Calculated properties

Mg2Zn3O5 (R3m, rhombohedral) by SevenNet-0 (machine-learned potential) (remark: without LO-TO splitting) → highest Γ-point phonon frequency 591 1/cm
TaRuCoAl (P4mm, tetragonal), at p = 6 GPa by DFT (r2SCAN) (remark: without LO-TO splitting) → highest Γ-point phonon frequency 394 1/cm
SnSSe, isolated sheet, +1.6% in-plane biaxial strain by DFT-PBE (remark: without LO-TO splitting) → highest Γ-point phonon frequency 301 1/cm
WMoS2Se2 (P-6m2), +3.6% biaxial strain in the (0001) plane, other dimensions held by MACE-MPA-0+D3(BJ) (machine-learned potential) (remark: without LO-TO splitting) → highest Γ-point phonon frequency 422 1/cm
In4As3P (P-43m, cubic) by DFT-PBEsol (remark: doubtful; without LO-TO splitting) → highest Γ-point phonon frequency 294 1/cm
Li2CdNb2O7 (I4/mmm, tetragonal) by MACE-MPA-0 (machine-learned potential) (remark: without LO-TO splitting) → highest Γ-point phonon frequency 746 1/cm
Pb3HfTi2O9 (Pmm2, orthorhombic) by SevenNet-l3i5 (machine-learned potential) (remark: without LO-TO splitting) → highest Γ-point phonon frequency 704 1/cm
AlBO3 (R-3c, rhombohedral), at the lattice parameters of ScBO3 by DFT-PBEsol (remark: without LO-TO splitting) → highest Γ-point phonon frequency 1089 1/cm